gas-phase reaction RuCl2(CO)3 → RuCl2(CO)2 + CO by a collision-limit estimate on r²SCAN-D4//PBE0-D3(BJ) with Lindemann falloff (remark: not checked against measurements) → log10 of an upper bound on the rate constant in s⁻¹ (300 °C, in 100 Pa of N2) 3.4
reaction NbCp(CO)4* → Nb(CO)4* + (Cp)* on Si-terminated NbSi2(10-12) by harmonic transition-state theory on RPBE//rev-vdW-DF2 (remark: the barrier may be far too high, as the path may not begin at the reactant's lowest pose; the reactant is unbound in this method, so this means little) → log10 of the forward rate constant in s⁻¹ (200 °C) 2.2, log10 of the forward rate constant in s⁻¹ (300 °C) 4.1, log10 of the forward rate constant in s⁻¹ (400 °C) 5.5
amorphous SiO$_2$ surface with an OH density of 4.1 nm⁻², H2 adsorbed on a full inhibitor layer of acetic acid (bound by AcOH + OH* → C2H3O2* + H2O; 3.4 per nm²), surface cell area 1.45 nm² by r²SCAN+rVV10 (remark: one patch of a glass that a learned potential made; the slab has a lower form) → change in the cell's dipole moment on adsorption (positive if its positive end points outward) 0.00 e Å, zero-point correction to the adsorption energy 0.06 eV, harmonic entropy of adsorption (250 °C, 1 bar) -74 J/(mol K)
InAuSr (No. 62), DFT-r2SCAN optimised structure, b$_0$ < a$_0$ < c$_0$ by r²SCAN + SOC → ballistic conductance per area (across the (001) plane) 0.262 ×10¹⁵ S/m², ballistic conductance per area (across the (100) plane) 0.199 ×10¹⁵ S/m², ballistic conductance per area (across the (010) plane) 0.288 ×10¹⁵ S/m², ballistic conductance per area (across the (110) plane) 0.273 ×10¹⁵ S/m², ballistic conductance per area (across the (101) plane) 0.239 ×10¹⁵ S/m², ballistic conductance per area (across the (011) plane) 0.292 ×10¹⁵ S/m²
aqueous ligand substitution [MoO$_2$(OH)$_2$(H$_2$O)] + C$_6$H$_5$NO$_2$ → [MoO$_2$(C$_6$H$_4$NO$_2$)(OH)(H$_2$O)] + H$_2$O, ligand, in any protonation state: picolinate by PBE0-D3(BJ)/SMD//B3LYP-D4 with no outer waters (remark: not checked against measurements, and ωB97M-V/SMD's mean absolute error on binding constants is 8.1 log units) → log10 of the equilibrium constant at 25 °C 4.7
hydroxylated α-Al2O3(0001), with 15.3 bridging OH per nm², Cl atom (in Cl2HSi; bonded to Si; accepting an H bond from O; one of 2 alike) of the adsorbed product of the step O-H* + SiHCl3 → O-SiHCl2* + HCl, coverage 0.73 per nm² by HSE06 ΔSCF on r²SCAN+rVV10 geometries (remark: its lab check passed, but had no case like this; the product may have lower forms) → core-level Cl 2p3/2 binding energy (from the vacuum level of the adsorbate-free surface, calibrated to one measured line) 204.07 eV
pristine Rh(111), intact adsorbed BuSH, θ = 1.01 nm⁻² by r²SCAN on r²SCAN+rVV10 geometries (remark: at best metastable, as a reacted form is lower) → work function with the adsorbate 3.85 eV
gas-phase ion-pair formation e⁻ + SiMe2Br2 → SiMeBr2⁺ + CH3⁻ + e⁻ by PBE0-D3(BJ)//ωB97X-D3(BJ) (remark: not checked against measurements) → thermochemical threshold energy at 0 K 11.02 eV
amorphous phase of In-Ga-Zn-O with 2:3:1 cation stoichiometry, O atom (bonded to 1 In, 2 Ga and 1 Zn; to 2 Ga and 1 Zn without the defect; 3.12 Å from the defect) at an O vacancy (charge +2; the missing O was bonded to 2 Ga and 1 Zn; nearest metals Zn at 1.6 Å, Ga at 2.4 Å, Ga at 2.7 Å, Zn at 3.5 Å and Ga at 3.5 Å) by HSE06 on r²SCAN geometries (remark: such values missed their lab check; a learned potential made the glass) → quadrupole coupling C_Q of ¹⁷O 3.32 MHz
solid Ni(C13H14) (C13H14 has SMILES c1c[cH-]c(CCCc2ccc[cH-]2)c1), 4 formula units per primitive cell of the P21/c molecular crystal by rev-vdW-DF2 → mean Ni-C bond length 2.167 Å, shortest intermolecular C-H contact 2.62 Å, shortest intermolecular H-H contact 2.20 Å, shortest intermolecular C-C contact 3.61 Å, shortest intermolecular Ni-C contact 4.14 Å
beta-Si$_3$N$_4$, boron at the silicon position adjacent to boron at the silicon position, charge -1, spin 1/2, about Cs symmetry, nucleus: N with 3 Si at 1.72 to 1.73 Å, 2.83 Å from the atom with the most spin, mean of 2 alike by HSE06 → net p spin on the atom (in its PAW sphere) 0.038 electrons
amorphous HfF$_4$ (a-HfF$_4$), ligand transfer F* + HCl → Cl* + HF, which hands Cl to a top Hf atom (originally bonded to 6 F), 1.39 nm² supercell by transition-state theory on r²SCAN+rVV10 (remark: this method missed its lab check on barriers; one site of one small amorphous model; the products lie above the transition state) → log10 of the rate of crossing the barrier in s⁻¹ (from the gas at 1 Torr, per free site, 250 °C) 4.7, log10 of the rate of crossing the barrier in s⁻¹ (from the gas at 1 Torr, per free site, 350 °C) 4.3, log10 of the rate constant of crossing the barrier in s⁻¹ (from the adsorbed state, 150 °C) 9.6, log10 of the rate constant of crossing the barrier in s⁻¹ (from the adsorbed state, 250 °C) 10.2, log10 of the rate constant of crossing the barrier in s⁻¹ (from the adsorbed state, 350 °C) 10.6
tetragonal TiBaO$_3$, cobalt interstitial by DD-RSH-CAM (remark: the perfect host is probably unstable at 0 K; this charge state isn't settled) → distance from the Co atom to its nearest neighbour, O (charge +5) 1.80 Å, distance from the Co atom to its nearest neighbour, O (charge +3) 1.80 Å, distance from the Co atom to its nearest neighbour, O (charge +2) 1.94 Å, distance from the Co atom to its nearest neighbour, O (charge +1) 1.94 Å
one excess Mg atom in methyl-terminated silicate glass (SiCOH) having 2 methyl groups per 3 Si atoms, q = +2, E$_F$ = E$_g$/2 above the VBM, average of the lowest-energy sites of all cells by DD-PBE0 on r²SCAN geometries (remark: not checked against measurements; the glass is a bond-switching model) → solution energy (against a free Mg atom) -2.21 eV
gaseous GaH(OMe), name: hydrido(methoxo)gallium by ωB97M-V//ωB97X-D3(BJ) (remark: not checked against measurements) → vertical ionization energy 8.13 eV, adiabatic ionization energy 7.06 eV, vertical electron affinity 1.05 eV, adiabatic electron affinity 1.55 eV, anion vertical detachment energy 1.93 eV
the reaction CHOH* → HCO* + H* on N/Ti-terminated TiN(100) by rev-vdW-DF2 (remark: this method missed its lab check) → activation barrier from the adsorbed reactant 0.49 eV